Simulation summary

According to r2SCAN, an O atom (bonded to 1 In and 2 Zn; 4.00 Å from the defect) at an O vacancy holding one H (charge -1; as H on metal; the missing O was bonded to 1 In, 2 Ga and 1 Zn; nearest metals Ga at 1.3 Å, In at 1.7 Å, Zn at 2.7 Å, Ga at 3.1 Å and Zn at 3.3 Å) in amorphous mixed oxide of indium, gallium and zinc in the atomic proportions 2:1:3 (remark: not checked against measurements; a learned potential made the glass; metals trap two of the electrons, and in HSE06 such forms are almost never as stable as charge +1; without the cell's charged background, about 0.2 eV higher per unit of positive charge; with the core hole its sign may differ) has an initial-state O 1s binding-energy shift (relative to its element's mean in the defect-free film) of -0.13 eV and an initial-state O 1s binding-energy shift (relative to the same atom without the defect) of -0.04 eV. At the DD-r2SCAN level, Cr replacing Hf (Cr_Hf) in monoclinic HfO2 (P2_1/c) (net spin 1 μB at charge +1 and 2 μB at charge 0) (remark: from an extrapolated curve; such values missed their lab check) shows a relaxation energy (charge +1, from the geometry of charge 0) of 1.08 eV and a Huang Rhys factor (charge +1, from the geometry of charge 0) of 31. According to PBEsol, the band of the antisymmetric Si-O stretch of O bonded to two Si (the higher in wavenumber of 2 such; one mode per cell) at the reacting site after the step O-H* + O-SiCl3* → (O)2SiCl2* + HCl (earlier: SiCl4 binds at O-H and loses Cl as HCl) on amorphous SiO2 with 4.1 OH/nm² (1.5 nm² cell) (remark: not checked against measurements; one small patch, and a learned potential made the glass; the product may have lower forms; rough, from few k-points) has an infrared intensity (per cell, summed over both in-plane directions) of 260 km/mol. According to r2SCAN + defect scattering theory, fluorine displaced off-center from the ruthenium lattice site in ruthenium metal (No. 194) (remark: another form has nearly the same energy) has a residual resistivity in the dilute limit (averaged over directions) of 8.59 μΩ cm per at.%, a residual resistivity in the dilute limit (along a) of 9.26 μΩ cm per at.% and a residual resistivity in the dilute limit (along c) of 7.25 μΩ cm per at.%. According to r2SCAN, a free-standing (001) slab, 0.75 nm thick, of orthorhombic TiSi (Pnma) (12 atomic layers, both faces Si/Ti-terminated and cut 1.13 Å above the next Si/Ti layer, 300 K, current along [010]) (remark: not checked against measurements; very sensitive to the Fermi level) has a ballistic conductance per width of 2.76 G₀/nm, a ballistic conductance per cross-sectional area of 0.285 ×10¹⁵ S/m², a ratio to the bulk's ballistic conductance per area of 1.14 and a ratio to the bulk's conductivity (at the same constant relaxation time) of 0.703. At the RPBE ΔSCF on r2SCAN+rVV10 geometries level, an Ir atom (bonded to 6 O) of gaseous tris(acetylacetonato)iridium (Ir(acac)3) (isolated molecule) (remark: its lab check passed, but lacked some of these elements; its calibration, in a metal, may not carry over; less sure for a transition metal in a compound) shows a core-level Ir 4f7/2 binding energy (from the vacuum level, calibrated to one measured line) of 67.06 eV. At the HSE06 level, a-In-Ga-O (In:Ga = 3:1) containing an O_i defect (at a site where it rests at charge 0 as a peroxide ion, with O bonded to In at 2.18 Å, In at 2.20 Å, In at 2.37 Å, and O bonded to Ga at 2.14 Å, In at 2.19 Å) (remark: a learned potential made the glass; not checked against measurements, and a related check on crystals missed; a single hole may be bound too weakly; one site in one model) shows a transition level below conduction band (0/-1) of -0.29 eV, a transition level below conduction band (-1/-2) of 1.27 eV, a transition level above valence band (0/-1) of 2.59 eV and a transition level above valence band (-1/-2) of 1.02 eV. According to PBEsol + a Boltzmann-Landauer line model, a polycrystalline IrAl (CsCl structure) interconnect line with a 0.5 nm insulating liner (trench twice as deep as wide, 295 K, diffuse walls, grains as long as the conductor is wide) (remark: not checked against measurements; some of the line model's inputs missed their lab checks; the grain boundaries' resistance may not be converged) has a resistance per length (8 nm wide trench) of 12600 Ω/μm, a resistance per length (10 nm wide trench) of 6160 Ω/μm, a resistance per length (15 nm wide trench) of 1730 Ω/μm, a resistance per length (20 nm wide trench) of 720 Ω/μm and a resistance per length (50 nm wide trench) of 48.0 Ω/μm. At the PW6B95-D3(BJ)//ωB97X-D3(BJ) level, the gas-phase oxygen transfer Rh(acac)(CO) + N2O → RhO(acac)(CO) + N2 (acac: acetylacetonate) (remark: the same calculation in ωB97M-V missed its lab check on activation energies; spin-contaminated) shows an activation enthalpy at 298 K (from separated reactants, singlet path) of 51.4 kJ/mol. According to rev-vdW-DF2, the elementary step AlH(CH3)2* + ScCl3* → AlH(CH3)2Cl* + ScCl2* on Al/Sc-terminated Al3Sc(111) (remark: the saddle has no imaginary mode on a rigid slab) has a Sc-Cl distance in the transition state (breaking bond) of 4.03 Å, a Al-Cl distance in the transition state (forming bond) of 2.47 Å, a net Bader charge on the adsorbate in the transition state of -0.86 e and a zero-point correction to the forward barrier of 0.01 eV. According to scalar-relativistic MP2, an isolated pair of neutral Sr and Hg atoms (lowest electronic state found, head-on collision, by centre-of-mass energy) (remark: not checked against measurements) has a distance of closest approach (at 1 eV) of 2.644 Å, a distance of closest approach (at 3 eV) of 2.308 Å, a distance of closest approach (at 10 eV) of 1.895 Å, a distance of closest approach (at 30 eV) of 1.551 Å, a distance of closest approach (at 100 eV) of 1.229 Å and a distance of closest approach (at 300 eV) of 0.973 Å. At the HISS + one-dimensional multiphonon theory with HSE06 coupling level, a Ge vacancy (V_Ge) in zinc-blende Si0.5Ge0.5 (an ordered alloy, net spin 0 μB at charge 0 and 1 μB at charge -1) (remark: the same atoms are lower as another defect; a lower electronic state was found; the spin is unsure; from an extrapolated curve; such values missed their lab check badly, and real capture can be far faster) shows a direct multiphonon capture cross-section at 300 K (electron capture at charge 0) of 7.6e-19 cm². According to PBE0-D3(BJ)//ωB97X-D3(BJ), the gas-phase ligand exchange Pt(MeCp)(CH3)3 + AlH3 → PtH(MeCp)(CH3)2 + AlH2(CH3) (remark: not checked against measurements) has a transition-state enthalpy at 298 K (relative to the separated reactants, singlet path, step 2 of 2) of -34.5 kJ/mol. At the TASK level, interstitial-type H defect near the boundary of non-crystalline HfO2 on non-crystalline In2O3 (0.5 Å into the amorphous HfO2 from interface 2, bonded to 1 O at charge +1, bonded to 2 In at charge -1) (remark: one site in one model; shallow levels aren't counted; its depth differs with its charge) shows a stable charge across the gap of amorphous In2O3 of 1 e. According to ωB97X-D3(BJ), gaseous MoSCl2⁺ (doublet, cation of: dichlorosulfidomolybdenum) has a Mo-S distance of 2.021 Å, a Mo-Cl distance (center to ligand) of 2.165 Å, a Cl-Mo-Cl angle of 120 degrees and a Cl-Mo-S angle of 110 degrees. At the RPBE ΔSCF on r2SCAN+rVV10 geometries level, a C atom (bonded to 3 H and O; one of 4 alike) of intact adsorbed Hf(OMe)4 on bare Cu(111) (coverage 1.14 per nm²) (remark: its lab check passed, but had no case like this) shows a core-level C 1s binding energy (from the Fermi level, calibrated to one measured line) of 286.29 eV. According to r2SCAN, an In atom (bonded to 5 O; 3.93 Å from the defect) at interstitial H (charge +1; as a hydroxyl; nearest metals Ga at 2.3 Å, Zn at 2.4 Å, Zn at 2.6 Å, In at 2.8 Å and In at 2.8 Å) in a-InGaZnO4 (remark: not checked against measurements; a learned potential made the glass; includes a lasting rearrangement of the glass; without the cell's charged background, about 0.2 eV higher per unit of positive charge; with the core hole its sign may differ) has an initial-state In 1s binding-energy shift (relative to its element's mean in the defect-free film) of 0.07 eV and an initial-state In 1s binding-energy shift (relative to the same atom without the defect) of -0.20 eV. According to RPBE on rescaled r2SCAN geometries, Cu on one Al site paired with F displaced from the center of a second, vacant Al site in cubic Al (Fm-3m) (108-site supercell, 2.40 Å apart, on lattice sites 2.82 Å apart, sharing no host neighbours, F beside 2 Al) (remark: the same calculation in r2SCAN missed its lab check on indium's pairs in Cu and Ag; takes r2SCAN's k-mesh correction, which is too large for this functional; may include binding to the vacancy beside F; may not be converged with the k-mesh) has a binding energy (positive if they attract) of 0.125 eV. At the ωB97M-V/C-PCM//B3LYP-D4 level, the aqueous cleavage of the Si-O bond of Si(CH=CH2)(OH)2-OSiH3 (a cluster model of a low-k film or a silane's monolayer) by HF with H3O⁺ (3 further explicit waters, etchant at 1 mol/L, its parts already together, associative path) (remark: this method missed its lab check) shows a Gibbs energy barrier at 25 °C (largest rise from the reactants or any minimum reached first) of 78.3 kJ/mol and a log10 of the Eyring rate per bond in s⁻¹ (25 °C, 1 mol/L of preassociated etchant) of -0.9. According to r2SCAN-D4//ωB97X-D3(BJ), the gas-phase dissociative electron attachment e⁻ + CoH2F → CoHF + H⁻ (remark: not checked against measurements; a ground state's spin is unsure; a species has a lower, rearranged form) has a thermochemical threshold energy at 0 K of 0.42 eV. According to r2SCAN+rVV10//rev-vdW-DF2, SiClF2* dissociation to SiClF* + F* on Ni-terminated δ-Ni2Si(100) (cell axes ordered b < a < c) (remark: not checked against measurements) has a reaction energy (each species adsorbed separately) of 0.66 eV. At the r2SCAN+rVV10 level, the reaction Si-O + NH3 → Si-NH2 + H-O of one molecule with one Si-O bond in glassy phosphosilicate network of composition Si32P4O74 with 0.125 P atoms per Si (at one 1.61 Å bond picked as typical, with the attacked Si bonded to 4 O, and the leaving O to 2 Si at an angle of 156° to the bond) (remark: barely checked against measurements; the glass is a bond-switching model; probably about 0.2 eV too low, to judge by coupled cluster on molecules; the attacked bond doesn't fully break; a higher saddle may lie on the way) shows a transition-state energy (relative to the free gas and the empty glass) of 2.07 eV and an activation barrier (from the molecule's lowest state beside the bond) of 2.27 eV. According to r2SCAN+rVV10//rev-vdW-DF2, the bond scission of adsorbed CCHCHCHC that gives CCHCHCC* and H* on iridium (211) (remark: the same calculation in rev-vdW-DF2 missed its lab check) has an activation barrier from the adsorbed reactant of 0.75 eV. According to rev-vdW-DF2, the elementary step CH2CHC* → CHCHC* + H* on the Al-terminated (110) surface of γ-TiAl (remark: this method missed its lab check) has an activation barrier from the adsorbed reactant of 0.72 eV. According to r2SCAN+rVV10, the reaction [C4H9O3P]H* + MoCl5 → [C4H9O3P]MoCl4* + HCl at a full inhibitor layer of butylphosphonic acid (bound by BuPO3H2 + OH* → PC4H10O3* + H2O; 5.6 per nm²) on Cu2O(100) surface bearing 5.6 bridging OH groups per nm², representing the native oxide of copper (1.43 nm² cell) (remark: not checked against measurements; from a constrained structure, not a true saddle; the adsorbed precursor is ionized, so this holds only at about one per cell) has an activation barrier (from the adsorbed state) of 4.78 eV. According to rev-vdW-DF2, the reaction Mo(PhEt)2* → Mo(cyclo[C(CHCH3)CHCHCHCHCH])(PhEt)* + H* on Mo(110) precovered with 9.1 O per nm² (1.75 nm² cell, PhEt: ethylbenzene) (remark: this method missed its lab check on clean surfaces' barriers; any barrier to entering the layer is left out) has an energy of the transition state relative to the gas-phase reactant of -1.06 eV. According to ωB97M-V/C-PCM//B3LYP-D4, the aqueous cleavage of the Si-C bond of Si(OH)3-CH2CH2SiH3 (a cluster model of SiC or SiCO) by acid hydrolysis with H3O⁺ (3 further explicit waters, etchant at 1 mol/L, dissociative path) (remark: this method missed its lab check; probably too high, as the hydronium must stay beside the bond) has a Gibbs energy barrier at 25 °C (largest rise from the reactants or any minimum reached first) of 191.9 kJ/mol and a log10 of the Eyring rate per bond in s⁻¹ (25 °C, 1 mol/L of etchant) of -20.8. At the r2SCAN-D4//ωB97X-D3(BJ) level, dissociative attachment of a free electron to an isolated OF molecule to form O⁻ and F (remark: not checked against measurements) shows a thermochemical threshold energy at 0 K of 0.96 eV. According to PBE0-D3(BJ)//ωB97X-D3(BJ), the gas-phase abstraction WH2Cp2 + NH2 → WHCp2 + NH3 (remark: the same calculation in ωB97M-V missed its lab check on transition metals' reaction enthalpies; strong spin-orbit coupling is left out) has a reaction enthalpy at 298 K of -138.6 kJ/mol. According to PBE0-D3(BJ)/SMD//B3LYP-D4, NH4⁺-assisted Si–Ge cleavage by aqueous HF2⁻ in the Si(GeH3)(OH)2-GeH3 model of SiGe (3 further explicit waters, etchant at 1 mol/L, its parts already together, associative path) (remark: this method missed its lab check; the change with temperature is unreliable; ωB97M-V's barriers for Ge and SiGe are far above those from measured etch rates) has a log10 of the Eyring rate per bond in s⁻¹ (80 °C, 1 mol/L of preassociated etchant) of 4.5. At the PBEsol level, anatase TiO2 with 2 Al for Ti and 1 O vacancy in 8 formula units (lowest arrangement found, (101) film at 0% biaxial strain, space group P-1, the ideal anatase cell's axes, single domain at 0 K and fixed strain) (remark: the same calculation in r2SCAN+rVV10 missed its lab check; the anatase cell is partly reconstructed; for one orientation of the dopants) shows a permittivity between fields of ±1 MV/cm (normal to the film) of 15.6, a polarization induced by 1 MV/cm (normal to the film) of 1.29 μC/cm² and an energy density stored at 1 MV/cm (normal to the film) of 0.65 J/cm³. According to HSE06, an O atom (bonded to 1 In at 2.14 Å and 3 Hf at 2.21 to 2.40 Å; 1.5 Å into the amorphous HfO2 from the interface) in a stack of amorphous HfO2 on amorphous InGaZnO4 (remark: one small model of the interface) has an intrinsic-atomic-orbital (IAO) charge of O (ground state) of -0.83 e.